{"formula": "gas-phase dissociative electron attachment e⁻ + InMe2(tBu) → InMe(tBu)⁻ + CH3", "xc": "CCSD(T)//ωB97X-D3(BJ)", "remark": "not checked against measurements", "thermochemical threshold energy at 0 K [eV]": 1.21}
{"formula": "gas-phase dissociative electron attachment e⁻ + MgCl(NEtMe) → MgCl⁻ + NEtMe", "xc": "r2SCAN-D4//ωB97X-D3(BJ)", "remark": "not checked against measurements", "thermochemical threshold energy at 0 K [eV]": 1.28}
{"formula": "gas-phase dissociative ionization e⁻ + SeH(NEt2) → SeH + NEt2⁺ (rearranged) + 2 e⁻", "xc": "ωB97M-V//ωB97X-D3(BJ)", "remark": "not checked against measurements", "thermochemical threshold energy at 0 K [eV]": 7.04}
{"formula": "gas-phase dissociative electron attachment e⁻ + ZrCl3(hmds) → ZrCl2(hmds) + Cl⁻", "case": "hmds: bis(trimethylsilyl)amido", "xc": "ωB97M-V//ωB97X-D3(BJ)", "remark": "not checked against measurements", "thermochemical threshold energy at 0 K [eV]": 1.38}
{"formula": "gas-phase dissociative electron attachment e⁻ + PMe2(NEtMe) → PMe2⁻ + NEtMe", "xc": "B2GP-PLYP-D3(BJ)//ωB97X-D3(BJ)", "remark": "not checked against measurements", "thermochemical threshold energy at 0 K [eV]": 2.38}
{"formula": "the gas-phase ion-pair formation e⁻ + SiF3(hmds) → SiF2(hmds)⁺ (rearranged) + F⁻ + e⁻", "case": "hmds: bis(trimethylsilyl)amido", "xc": "ωB97M-V//ωB97X-D3(BJ)", "remark": "not checked against measurements", "thermochemical threshold energy at 0 K [eV]": 8.99}
{"formula": "gas-phase ion-pair formation e⁻ + ZrCp(NH2)2 → Zr(NH2)2⁺ + Cp⁻ + e⁻", "xc": "CCSD(T)//ωB97X-D3(BJ)", "remark": "not checked against measurements", "thermochemical threshold energy at 0 K [eV]": 8.93}
{"formula": "gas-phase dissociative electron attachment e⁻ + Hf(SiCl3)(NMe2)3 → Hf(SiCl3)(NMe2)2 + NMe2⁻", "xc": "r2SCAN-D4//ωB97X-D3(BJ)", "remark": "not checked against measurements", "thermochemical threshold energy at 0 K [eV]": 3.85}